Calculated properties

amorphous WO3, reaction W-O + H2O → W-OH + H-O of one molecule with one W-O bond, mean over 3 typical bonds by r²SCAN on r²SCAN+rVV10 geometries (remark: the same calculation in r2SCAN+rVV10 missed its lab check on reaction energies; a learned potential made the glass; its cells are open ones, with large voids; the search is unsure in glasses with a metal; at some sites the attacked bond doesn't fully break) → reaction energy relative to the gas-phase molecule and the pristine glass (negative = exothermic) 0.13 eV
gaseous GeMe(NH2), name: amido(methyl)germanium by binary-encounter-Bethe (BEB) theory on G0W0 levels//ωB97X-D3(BJ) (remark: not checked against measurements) → electron-impact total ionization cross section (TICS) at 10 eV 0.343 Å², electron-impact total ionization cross section (TICS) at 12 eV 1.05 Å², electron-impact total ionization cross section (TICS) at 15 eV 2.37 Å², electron-impact total ionization cross section (TICS) at 20 eV 4.69 Å², electron-impact total ionization cross section (TICS) at 30 eV 7.76 Å², electron-impact total ionization cross section (TICS) at 50 eV 9.90 Å²